{"compound": "tetragonal Cu1 Ir1 Rh2", "space_group": "P4/mmm", "method": "DFT-r2SCAN", "unscreened plasma energy of the conduction electrons [eV]": 6.43, "lowest of the three principal unscreened plasma energies [eV]": 5.64, "first (lowest) plasmon energy [eV]": 21.81, "localised surface plasmon Q factor (−ε1/ε2) for 633 nm light": 0.87, "solar-weighted absorptance of an optically thick sample [%]": 21, "fraction of daylight transmitted by a 10-nm-thick film [%]": 12}
{"compound": "orthorhombic Ba2 In1 N1", "space_group": "Cmcm", "method": "r2SCAN+rVV10", "unscreened plasma energy of the conduction electrons [eV]": 2.16, "lowest of the three principal unscreened plasma energies [eV]": 1.36, "first (lowest) plasmon energy [eV]": 8.98, "solar-weighted absorptance of an optically thick sample [%]": 54, "fraction of daylight transmitted by a 10-nm-thick film [%]": 32, "hyperbolic bandwidth [eV]": 0.62}
{"compound": "tetragonal Co2 Rh1 Ti3", "space_group": "P4/mmm", "method": "DFT-r2SCAN", "unscreened plasma energy of the conduction electrons [eV]": 3.82, "lowest of the three principal unscreened plasma energies [eV]": 2.52, "first (lowest) plasmon energy [eV]": 14.69, "solar-weighted absorptance of an optically thick sample [%]": 47, "fraction of daylight transmitted by a 10-nm-thick film [%]": 22, "hyperbolic bandwidth [eV]": 0.00}
{"compound": "Ca2Pt4Al3Sn", "space_group": "P-4m2", "method": "DFT-r2SCAN", "unscreened plasma energy of the conduction electrons [eV]": 4.66, "lowest of the three principal unscreened plasma energies [eV]": 3.32, "first (lowest) plasmon energy [eV]": 13.27, "localised surface plasmon Q factor (−ε1/ε2) for 633 nm light": 0.76, "solar-weighted absorptance of an optically thick sample [%]": 31, "fraction of daylight transmitted by a 10-nm-thick film [%]": 33}
{"compound": "rhombohedral C2 Mo1 Ti1", "space_group": "R3m", "method": "DFT-r2SCAN", "unscreened plasma energy of the conduction electrons [eV]": 1.31, "lowest of the three principal unscreened plasma energies [eV]": 0.72, "first (lowest) plasmon energy [eV]": 14.23, "solar-weighted absorptance of an optically thick sample [%]": 48, "fraction of daylight transmitted by a 10-nm-thick film [%]": 16, "hyperbolic bandwidth [eV]": 0.00}
{"compound": "monoclinic Au4 In1 Zn1", "space_group": "P2₁/m", "method": "DFT-r2SCAN", "unscreened plasma energy of the conduction electrons [eV]": 6.85, "lowest of the three principal unscreened plasma energies [eV]": 6.60, "localised surface plasmon Q factor (−ε1/ε2) for 633 nm light": 1.3, "solar-weighted absorptance of an optically thick sample [%]": 22, "fraction of daylight transmitted by a 10-nm-thick film [%]": 29, "hyperbolic bandwidth [eV]": 0.00}
{"compound": "monoclinic Pd4 Zn2 Zr3", "space_group": "C2/m", "method": "DFT-r2SCAN", "unscreened plasma energy of the conduction electrons [eV]": 2.96, "lowest of the three principal unscreened plasma energies [eV]": 2.85, "first (lowest) plasmon energy [eV]": 12.46, "localised surface plasmon Q factor (−ε1/ε2) for 633 nm light": 0.14, "solar-weighted absorptance of an optically thick sample [%]": 44, "fraction of daylight transmitted by a 10-nm-thick film [%]": 32}
{"compound": "orthorhombic B4 Sc1 Ta1", "space_group": "Immm", "method": "DFT-r2SCAN", "unscreened plasma energy of the conduction electrons [eV]": 4.49, "lowest of the three principal unscreened plasma energies [eV]": 4.42, "first (lowest) plasmon energy [eV]": 22.20, "localised surface plasmon Q factor (−ε1/ε2) for 633 nm light": 0.03, "solar-weighted absorptance of an optically thick sample [%]": 43, "fraction of daylight transmitted by a 10-nm-thick film [%]": 24}
{"compound": "YMgRu", "space_group": "P-62m", "method": "DFT-r2SCAN", "unscreened plasma energy of the conduction electrons [eV]": 2.84, "lowest of the three principal unscreened plasma energies [eV]": 2.70, "first (lowest) plasmon energy [eV]": 8.91, "localised surface plasmon Q factor (−ε1/ε2) for 633 nm light": 0.15, "solar-weighted absorptance of an optically thick sample [%]": 36, "fraction of daylight transmitted by a 10-nm-thick film [%]": 18}
{"compound": "orthorhombic B4 Cr1 Mn1", "space_group": "Immm", "method": "DFT-r2SCAN", "unscreened plasma energy of the conduction electrons [eV]": 3.59, "lowest of the three principal unscreened plasma energies [eV]": 3.48, "solar-weighted absorptance of an optically thick sample [%]": 47, "fraction of daylight transmitted by a 10-nm-thick film [%]": 26, "hyperbolic bandwidth [eV]": 0.00, "avg. Im ε_inter for λ from 800 to 2500 nm": 28}
{"compound": "orthorhombic Cr1 Pt1 Ru1 W1", "space_group": "Pmmm", "method": "DFT-r2SCAN", "unscreened plasma energy of the conduction electrons [eV]": 4.80, "lowest of the three principal unscreened plasma energies [eV]": 4.25, "first (lowest) plasmon energy [eV]": 13.37, "localised surface plasmon Q factor (−ε1/ε2) for 633 nm light": 0.12, "solar-weighted absorptance of an optically thick sample [%]": 34, "fraction of daylight transmitted by a 10-nm-thick film [%]": 12}
{"compound": "LaY2MgN", "space_group": "P4/mmm", "method": "DFT-r2SCAN", "unscreened plasma energy of the conduction electrons [eV]": 2.98, "lowest of the three principal unscreened plasma energies [eV]": 2.81, "first (lowest) plasmon energy [eV]": 5.86, "solar-weighted absorptance of an optically thick sample [%]": 50, "fraction of daylight transmitted by a 10-nm-thick film [%]": 27, "hyperbolic bandwidth [eV]": 0.00}
{"compound": "tetragonal Ga2 Ge3 Y3", "space_group": "I4cm", "method": "DFT-r2SCAN", "unscreened plasma energy of the conduction electrons [eV]": 2.91, "lowest of the three principal unscreened plasma energies [eV]": 2.55, "first (lowest) plasmon energy [eV]": 15.15, "localised surface plasmon Q factor (−ε1/ε2) for 633 nm light": 0.02, "solar-weighted absorptance of an optically thick sample [%]": 43, "fraction of daylight transmitted by a 10-nm-thick film [%]": 21}
{"compound": "Pd2IrTe6", "space_group": "C2/m", "method": "r2SCAN+rVV10", "unscreened plasma energy of the conduction electrons [eV]": 3.08, "lowest of the three principal unscreened plasma energies [eV]": 1.75, "first (lowest) plasmon energy [eV]": 17.90, "localised surface plasmon Q factor (−ε1/ε2) for 633 nm light": 0.12, "solar-weighted absorptance of an optically thick sample [%]": 47, "fraction of daylight transmitted by a 10-nm-thick film [%]": 32}
{"compound": "orthorhombic As2 Ca1 Pd5", "space_group": "Immm", "method": "DFT-r2SCAN", "unscreened plasma energy of the conduction electrons [eV]": 3.31, "lowest of the three principal unscreened plasma energies [eV]": 2.93, "first (lowest) plasmon energy [eV]": 14.30, "localised surface plasmon Q factor (−ε1/ε2) for 633 nm light": 0.09, "solar-weighted absorptance of an optically thick sample [%]": 44, "fraction of daylight transmitted by a 10-nm-thick film [%]": 33}
{"compound": "Mg3RhCu", "space_group": "Cmcm", "method": "DFT-r2SCAN", "unscreened plasma energy of the conduction electrons [eV]": 5.75, "lowest of the three principal unscreened plasma energies [eV]": 4.68, "first (lowest) plasmon energy [eV]": 12.87, "localised surface plasmon Q factor (−ε1/ε2) for 633 nm light": 0.56, "solar-weighted absorptance of an optically thick sample [%]": 30, "fraction of daylight transmitted by a 10-nm-thick film [%]": 33}
{"compound": "orthorhombic Ag3 Ga1 In2", "space_group": "Cmcm", "method": "DFT-r2SCAN", "unscreened plasma energy of the conduction electrons [eV]": 7.30, "lowest of the three principal unscreened plasma energies [eV]": 7.17, "first (lowest) plasmon energy [eV]": 10.07, "localised surface plasmon Q factor (−ε1/ε2) for 633 nm light": 1.3, "solar-weighted absorptance of an optically thick sample [%]": 20, "fraction of daylight transmitted by a 10-nm-thick film [%]": 22}
{"compound": "orthorhombic Au10 Ba1 Sb1", "space_group": "Pmmm", "method": "DFT-r2SCAN", "unscreened plasma energy of the conduction electrons [eV]": 4.06, "lowest of the three principal unscreened plasma energies [eV]": 3.75, "localised surface plasmon Q factor (−ε1/ε2) for 633 nm light": 0.39, "solar-weighted absorptance of an optically thick sample [%]": 38, "fraction of daylight transmitted by a 10-nm-thick film [%]": 30, "hyperbolic bandwidth [eV]": 0.00}
{"compound": "tetragonal In1 Pt3 Si4 Y2", "space_group": "P4̄m2", "method": "DFT-r2SCAN", "unscreened plasma energy of the conduction electrons [eV]": 4.63, "lowest of the three principal unscreened plasma energies [eV]": 2.64, "first (lowest) plasmon energy [eV]": 17.00, "solar-weighted absorptance of an optically thick sample [%]": 47, "fraction of daylight transmitted by a 10-nm-thick film [%]": 29, "hyperbolic bandwidth [eV]": 0.00}
{"compound": "tetragonal Ge4 Ir3 La2 Ti1", "space_group": "P4̄m2", "method": "DFT-r2SCAN", "unscreened plasma energy of the conduction electrons [eV]": 3.71, "lowest of the three principal unscreened plasma energies [eV]": 2.13, "first (lowest) plasmon energy [eV]": 16.00, "solar-weighted absorptance of an optically thick sample [%]": 45, "fraction of daylight transmitted by a 10-nm-thick film [%]": 30, "hyperbolic bandwidth [eV]": 0.00}
{"compound": "monoclinic As1 Se1 Sn3 Te1", "space_group": "P2₁/m", "method": "r2SCAN+rVV10", "unscreened plasma energy of the conduction electrons [eV]": 3.09, "lowest of the three principal unscreened plasma energies [eV]": 2.20, "first (lowest) plasmon energy [eV]": 15.39, "solar-weighted absorptance of an optically thick sample [%]": 44, "fraction of daylight transmitted by a 10-nm-thick film [%]": 11, "hyperbolic bandwidth [eV]": 0.00}
{"compound": "tetragonal Au4 Ga1 Sn3 Sr2", "space_group": "P4̄m2", "method": "DFT-r2SCAN", "unscreened plasma energy of the conduction electrons [eV]": 5.36, "lowest of the three principal unscreened plasma energies [eV]": 4.87, "first (lowest) plasmon energy [eV]": 11.93, "localised surface plasmon Q factor (−ε1/ε2) for 633 nm light": 0.43, "solar-weighted absorptance of an optically thick sample [%]": 36, "fraction of daylight transmitted by a 10-nm-thick film [%]": 32}
{"compound": "hexagonal B4 Nb1 Zr1", "space_group": "P6/mmm", "method": "DFT-r2SCAN", "unscreened plasma energy of the conduction electrons [eV]": 7.01, "lowest of the three principal unscreened plasma energies [eV]": 6.58, "first (lowest) plasmon energy [eV]": 22.01, "localised surface plasmon Q factor (−ε1/ε2) for 633 nm light": 0.53, "solar-weighted absorptance of an optically thick sample [%]": 36, "fraction of daylight transmitted by a 10-nm-thick film [%]": 32}
{"compound": "tetragonal Ni3 Sc2 Sr1", "space_group": "P4/mmm", "method": "DFT-r2SCAN", "unscreened plasma energy of the conduction electrons [eV]": 5.02, "lowest of the three principal unscreened plasma energies [eV]": 4.11, "first (lowest) plasmon energy [eV]": 11.81, "localised surface plasmon Q factor (−ε1/ε2) for 633 nm light": 0.29, "solar-weighted absorptance of an optically thick sample [%]": 40, "fraction of daylight transmitted by a 10-nm-thick film [%]": 41}
{"compound": "Y3AsTe2", "space_group": "P-3m1", "method": "r2SCAN+rVV10", "unscreened plasma energy of the conduction electrons [eV]": 4.31, "first (lowest) plasmon energy [eV]": 1.70, "optical transparency window width ΔE above the plasmon [eV]": 0.00, "solar-weighted absorptance of an optically thick sample [%]": 53, "fraction of daylight transmitted by a 10-nm-thick film [%]": 71, "hyperbolic bandwidth [eV]": 0.00}
{"compound": "Rb2Pt2Cd", "space_group": "R-3m", "method": "r2SCAN+rVV10", "unscreened plasma energy of the conduction electrons [eV]": 4.11, "lowest of the three principal unscreened plasma energies [eV]": 2.26, "first (lowest) plasmon energy [eV]": 5.72, "localised surface plasmon Q factor (−ε1/ε2) for 633 nm light": 0.74, "solar-weighted absorptance of an optically thick sample [%]": 52, "fraction of daylight transmitted by a 10-nm-thick film [%]": 68}
{"compound": "V3Ir7", "space_group": "C2/m", "method": "DFT-r2SCAN", "unscreened plasma energy of the conduction electrons [eV]": 4.23, "lowest of the three principal unscreened plasma energies [eV]": 3.83, "solar-weighted absorptance of an optically thick sample [%]": 32, "fraction of daylight transmitted by a 10-nm-thick film [%]": 8, "hyperbolic bandwidth [eV]": 0.00, "avg. Im ε_inter for λ from 800 to 2500 nm": 64}
{"compound": "trigonal Au3 Sc2 Zn1", "space_group": "P3̄m1", "method": "DFT-r2SCAN", "unscreened plasma energy of the conduction electrons [eV]": 4.17, "lowest of the three principal unscreened plasma energies [eV]": 3.79, "first (lowest) plasmon energy [eV]": 11.98, "localised surface plasmon Q factor (−ε1/ε2) for 633 nm light": 0.71, "solar-weighted absorptance of an optically thick sample [%]": 34, "fraction of daylight transmitted by a 10-nm-thick film [%]": 45}
{"compound": "tetragonal In1 Pd6 Sc1", "space_group": "P4/mmm", "method": "DFT-r2SCAN", "unscreened plasma energy of the conduction electrons [eV]": 4.24, "lowest of the three principal unscreened plasma energies [eV]": 3.82, "first (lowest) plasmon energy [eV]": 9.07, "solar-weighted absorptance of an optically thick sample [%]": 40, "fraction of daylight transmitted by a 10-nm-thick film [%]": 14, "hyperbolic bandwidth [eV]": 0.00}
{"compound": "tetragonal Al1 Pd2 Zr1", "space_group": "P4/mmm", "method": "DFT-r2SCAN", "unscreened plasma energy of the conduction electrons [eV]": 5.93, "lowest of the three principal unscreened plasma energies [eV]": 4.88, "first (lowest) plasmon energy [eV]": 12.60, "localised surface plasmon Q factor (−ε1/ε2) for 633 nm light": 0.64, "solar-weighted absorptance of an optically thick sample [%]": 37, "fraction of daylight transmitted by a 10-nm-thick film [%]": 39}
{"compound": "orthorhombic Ir3 Sc2 Si5", "space_group": "Ibam", "method": "DFT-r2SCAN", "unscreened plasma energy of the conduction electrons [eV]": 2.54, "lowest of the three principal unscreened plasma energies [eV]": 2.30, "first (lowest) plasmon energy [eV]": 20.61, "solar-weighted absorptance of an optically thick sample [%]": 51, "fraction of daylight transmitted by a 10-nm-thick film [%]": 30, "hyperbolic bandwidth [eV]": 0.00}
{"compound": "orthorhombic B1 N2 Ti4", "space_group": "Cmcm", "method": "DFT-r2SCAN", "unscreened plasma energy of the conduction electrons [eV]": 2.88, "lowest of the three principal unscreened plasma energies [eV]": 2.56, "first (lowest) plasmon energy [eV]": 13.09, "solar-weighted absorptance of an optically thick sample [%]": 45, "fraction of daylight transmitted by a 10-nm-thick film [%]": 30, "hyperbolic bandwidth [eV]": 0.00}